r2SCAN+rVV10 run on bare monoclinic HfO2(-111), reaction SiH(NMe2)3 → SiH(NMe2)2* + NMe2* (dissociative adsorption), 1.31 nm² cell finished: ΔZPE_ads before reaction = -0.01 eV, ZPE correction to the reaction energy, separated reactants → product = 0.01 eV
r2SCAN+rVV10 run on clean GaAs(110) surface, reaction Ga(CH3)3(g) → Ga(CH3)2* + CH3* (dissociative adsorption; Ga(CH3)2 goes to the P atom and CH3 to the Ga atom) at two bonded surface atoms (bare Ga and bare P), 1.35 nm² cell finished: ΔZPE_ads before reaction = 0.04 eV, ZPE correction to the reaction energy, separated reactants → product = 0.06 eV
r2SCAN+rVV10 run on β-Si3N4(0001) with 6.0 × 10¹⁴ F/cm² and 6.0 × 10¹⁴ NH/cm², etch step H(g) → H (on the site's own Si), with the surface's N-Si parted (the first reaction of H• near the Si-N back bond (to *NH) of (*N)2(*NH)SiF), 1.50 nm² cell finished: ZPE correction to E_ads (before reaction) = 0.05 eV, zero-point energy correction to the reaction energy relative to the separated reactants = 0.20 eV
r2SCAN+rVV10 run on SiO2(101) (α-cristobalite, 4.9 single silanols/nm²), reaction O-AlMe2* + MeNH2 → O-AlMe(NHMe)* + CH4 (co-reactant's ligand exchange; following O-H* + AlMe3 → O-AlMe2* + CH4; the grafted Al is bonded to one O and one OH of the surface), 1.63 nm² cell (remark: includes a rearrangement of the surface) finished: ZPE correction to E_ads (before reaction) = 0.04 eV
r2SCAN+rVV10 run on H/Si(100)-(2×1) with one H at each end of every dimer, reaction Si-H* + Al(iBu)3 → Si-Al(iBu)2* + isobutane (ligand exchange on a hydrogen-ended surface), 1.18 nm² cell finished: ZPE correction to E_ads (before reaction) = -0.01 eV, ΔZPE (separated reactants → separated products) = 0.11 eV
r2SCAN+rVV10 run on TiN(111), with a full layer of NH in the places of the next N, reaction N-H* + BCl3 → N-BCl2* + HCl (first ligand exchange), 0.93 nm² cell (remark: that state lies past the path's highest saddle) finished: ΔZPE_ads before reaction = 0.04 eV